Simulation summary

We ran TASK on Ga4P3Sb [Amm2, no. 38] and found that its computed band gap Eg is 1.02 eV.